Calculated properties

Task: estimate the DFT-r2SCAN result for an O atom (bonded to 2 Ga and 1 Zn; 3.21 Å from the defect) at an O vacancy (charge +2; the missing O was bonded to 3 Ga; nearest metals Ga at 1.7 Å, Ga at 2.4 Å, Ga at 2.7 Å, Ga at 2.9 Å and Ga at 3.2 Å) in amorphous ternary oxide containing gallium and zinc in a mole ratio of 5 to 1 (remark: such values missed their lab check; a learned potential made the glass).
Answer: ¹⁷O quadrupole coupling C_Q (eQV_zz/h) 5.95 MHz and asymmetry η$_Q$ of the quadrupole coupling tensor 0.15

Task: estimate the DFT-HSE06 result for a Pd interstitial in cubic scandium oxide (space group #206) (in the lowest form on its migration path) (remark: a rival form or path lies close; not checked against measurements).
Answer: lowest eigenvalue of the elastic dipole tensor in charge state 0 (positive for lattice expansion) 6.8 eV, middle principal value of the elastic dipole tensor P$_{ij}$ at q = 0 (positive = expands the crystal) 21.5 eV and maximum eigenvalue of the elastic dipole tensor P$_{ij}$ for q = 0 (positive = expansive) 21.5 eV

Q: What does r²SCAN+rVV10 give for a single Ag adatom at a densely packed step edge of Ni(100)?
A: The adatom energy at the step bottom relative to the terrace is -0.290 eV.

Task: estimate the r²SCAN-D4/SMD//B3LYP-D4 result for the aqueous reaction SiF3(SiH3) + NH2OH → SiF3(ONH2) + SiH4 (undissociated molecules at 1 mol/L in pure water, no explicit solvent) (remark: checked against only a few measurements).
Answer: change in Gibbs energy on reaction at 25 °C -100.8 kJ mol⁻¹

Q: What does DFT-HSE06 give for the N_O defect near the interface of SiO$_2$ with the polar faces of GaN (6.0 Å into the amorphous SiO2 from interface 2, the N face, (000-1), of GaN against SiO2, at a site bonded to 2 Si) (remark: one site in one model; this method missed its lab check)?
A: The isotropic HFCC (14N) of the atom with the largest spin population, charge state +1 is 29.2 MHz.

Task: estimate the DFT-r2SCAN result for cleavage through a sheet of Zr on Cu sites in the (100) plane of copper (Cu) (space group #225) (3.92 Zr per nm² or 1 per 4 primitive cells of the plane, neutral cell, cut between atomic planes 1.79 Å apart).
Answer: cohesive stress at a rigid separation of 2.2 Å 5.00 GPa

Q: What does HSE06 ΔSCF on r²SCAN+rVV10 geometries give for a surface Zn atom (bonded to 2 F and 2 O, and to O of the adsorbate; 1.0 Å below the adsorbate-free surface's top heavy atom) beside reacted hexafluoroacetylacetone (enol) (split into C5HF6O2 (on Zn) and H (on O)) on fluorinated wurtzite ZnO(10$\bar{1}$0) (F coverage 11.9 nm⁻²) (coverage 0.75 per nm²) (remark: its lab check passed, but had no case like this; the surface is metastable, as it has a lower form; its calibration, in a metal, may not carry over; other products may be lower)?
A: The E$_B$(Zn 2p3/2) (adsorbate-free surface E$_{vac}$ = 0, calibrated to one experimental line) is 1028.52 eV.

Task: estimate the DFT-PBEsol result for the band of the O-H stretch of hydrogen-bonded OH bonded to two Al (the higher in wavenumber of 2 such; one mode per cell) at the reacting site after the step O-SiMe3* + ZnEt2 → O-ZnEt* + SiMe3Et (earlier: SiMe3(NMe2) binds at O-H and loses NMe2 as HNMe2) on hydroxylated α-Al$_2$O$_3$(0001) surface with 15.3 bridging OH groups per nm² (1.4 nm² cell) (remark: another conformer than in r2SCAN+rVV10; the product may have lower forms).
Answer: average length of the stretching bonds 0.979 Å

Q: What does DFT-HSE06 give for a Mn-for-Ti substitution in antiferrodistortive strontium titanate (charge 0, spin 3/2, about C1 symmetry, nucleus: O with 1 Ti at 1.91 Å, 1 Mn at 1.96 Å and 3 Sr at 2.68 to 2.77 Å, 1.96 Å from the atom with the most spin) (remark: some of the distortion may be the host's own; its structure isn't quite that of the measured centre)?
A: The local p-channel spin population (PAW-sphere projection) is -0.006 electrons.

Task: estimate the ωB97M-V//ωB97X-D3(BJ) result for the gas-phase dissociative ionization e⁻ + Sc(NMe2)3 → Sc(NMe2)2⁺ + NMe2 + 2 e⁻ (remark: not checked against measurements).
Answer: thermodynamic threshold (T = 0 K) 9.02 eV

Task: estimate the r²SCAN+rVV10 result for wurtzite ZnS doped with 33.3% Mg on the cation sites (stress-free, one quasi-random Zn32Mg16S48 cell).
Answer: Q$_{Bader}$(Zn), mean 0.97 e, Q$_{Bader}$(Mg), mean 1.67 e and Q$_{Bader}$(S), mean -1.21 e

Task: estimate the transition-state theory on r²SCAN+rVV10 with PBEsol's prefactor result for a single V adatom on Pd(111) (remark: this method missed its lab check on barriers; functionals disagree on its spin; the slab's magnetism may be an artefact; only a scale, as the barrier is under 3 kT).
Answer: per-path rate constant for hopping in the lowest-barrier direction at 250 °C 3.3e+11 s⁻¹ and per-path rate constant for hopping in the lowest-barrier direction at 400 °C 6.1e+11 s⁻¹

Task: estimate the ωB97X-D3(BJ) result for the post-reaction adduct of the vapor-phase protonolysis RhF$_6$ + CH$_3$C(O)OH → Rh(CH$_3$C(O)O)F$_5$ + HF (quartet).
Answer: Rh-F internuclear distance for the bond broken in going from reactants to products 3.75 Å, MBO(Rh–F) for the bond broken during the reaction 0.00, H-O internuclear distance for the bond broken in going from reactants to products 2.96 Å, MBO(H–O) for the bond broken during the reaction 0.00, separation of the rhodium and oxygen atoms between which the reaction forms a bond 2.04 Å and Mayer bond index of the Rh-O bond that the reaction creates 0.48

Task: estimate the PBEsol at r²SCAN's lattice result for the Si-Zr pair (Si$_{Y}$–Zr$_{Y}$) in cubic yttrium oxide (charge -2, C1 symmetry).
Answer: average Si–O bond length over 2 bonds to the defect Si 1.805 Å

Q: What does optB88-vdW//rev-vdW-DF2 give for cleavage of fluorine from surface-bound SiH$_2$F$_2$, with SiH$_2$F and F both staying adsorbed, on Mo$_5$Si$_3$(110) terminated by silicon (remark: not checked against measurements)?
A: The reaction energy relative to isolated adsorbed species, without coadsorbate interactions is -0.06 eV.

Q: What does r²SCAN+rVV10 on rev-vdW-DF2 geometries give for an ordered monolayer of the carboxylic acid C13H23F3O2 (R-COOH → RCOO* + ½ H2, R = 12,12,12-trifluorododecyl) on clean Pt(111) (remark: not checked against measurements; a small difference, which magnifies errors)?
A: The differential reaction energy per molecule from 3.75 to 4.28 molecules/nm² (negative = favorable) is -1.6 eV and the differential reaction energy per molecule from 4.28 to 5.00 molecules/nm² (negative = favorable) is -1.1 eV.

Q: What does r²SCAN+rVV10 give for a Si atom (in Cl3Si; bonded to 3 Cl, and to O of the surface) of reacted SiCl4 (split into Cl3Si (on O and Ti) and Cl (on Ti)) on bare anatase TiO2(101) (coverage 0.86 per nm²) (remark: other products may be lower)?
A: The shortest Si–Cl bond length is 2.01 Å, the maximum bond distance r$_{max}$(Si–Cl) is 2.07 Å, the adsorbate–substrate bond distance d(Si–O) is 1.60 Å and the vertical offset Δz from the highest non-H atom of the pre-adsorption surface is 1.6 Å.

Task: estimate the ωB97M-V//ωB97X-D3(BJ) result for the reactant complex of the gas-phase protolysis Ir(CH2CHCHCH2)Cp + HCl → Ir(CH2CHCHCH2)Cl + CpH (singlet) (remark: not checked against measurements).
Answer: H − H(separated reactants) at 298 K -31.8 kJ mol⁻¹

Task: estimate the optB88-vdW//rev-vdW-DF2 result for the reaction Ru(CH3)Cp(CO)2(g) + 8 CH3CH(CH3)OH(g) → Ru(s) + 8 CH3C(CH3)O(g) + 2 CO(g) + 6 CH4(g) (remark: this method missed its lab check, putting depositions too far uphill).
Answer: electronic contribution to the reaction energy 0.49 eV, Gibbs free energy change at 200 °C for gaseous reactants and products each at 1 bar -5.83 eV, Gibbs free energy change at 300 °C for gaseous reactants and products each at 1 bar -6.96 eV and Gibbs free energy change at 400 °C for gaseous reactants and products each at 1 bar -8.08 eV

Task: estimate the RPBE//rev-vdW-DF2 result for the bond-breaking step CH$_3$CH$_2$I* → CH$_2$CH$_2$I* + H* on fluorine-precovered molybdenum (110), 10.7 F nm⁻² (1.12 nm² cell) (remark: the layer has a lower arrangement that the search missed; the barrier may be too high, as the path starts above the reactants' lowest state; the layer rearranges into a higher form than its reference, and a lower one may exist; the clean surface's value is doubtful).
Answer: ΔE$_a$,app (covered − clean), with gas-phase reference states 1.64 eV

Q: What does DFT-r2SCAN give for a Bi-for-La substitution in hexagonal lanthanum oxide (charge +2, on the O site with 4 La at 2.37 to 2.45 Å)?
A: The QTAIM charge of a single La atom 4.2 Å away from the defect centre is 2.10 e, the mean Bader charge on 2 La atoms at 4.3 Å from the defect centre is 2.10 e and the QTAIM charge of a single O atom 5.7 Å away from the defect centre is -1.35 e.

Q: What does DFT-r2SCAN give for a Mg-for-Ga substitution in wurtzite gallium nitride (charge -1, C3v symmetry, atom: the defect's Mg, with 4 N as neighbours)?
A: The maximum eigenvalue of the atom's 3×3 on-site Hessian block (all other atoms frozen) is 14.4 eV/Å², the self-force constant along the middle principal axis with the rest of the lattice frozen is 14.4 eV/Å² and the on-site force constant along the softest direction (all other atoms fixed) is 13.1 eV/Å².

Q: What does r²SCAN+rVV10 give for the etch step CF3I(g) → CF3 (on 1 S) + I (on 1 Zn) (CF3I breaking its C-I bond) on bare zinc-blende ZnS(110) (1.22 nm² cell)?
A: The ZPE correction to the activation energy from the adsorbed state is -0.02 eV, the ΔZPE of the transition state relative to the separated reactants is -0.01 eV, the zero-point correction to the adsorption energy before reaction is 0.01 eV and the ZPE(product) − ZPE(separated reactants) is 0.03 eV.

Task: estimate the DFT (LDA) result for the polar Pca2₁ phase of ZrO$_2$ with 6.25 cat.% Y and 6.25 cat.% V (stress-free, one quasi-random Zr28Y2V2O64 cell) (remark: not checked against measurements; uncertain, as one strain is very soft).
Answer: Hill-averaged bulk modulus 198 GPa and arithmetic mean of the Voigt and Reuss shear moduli 89 GPa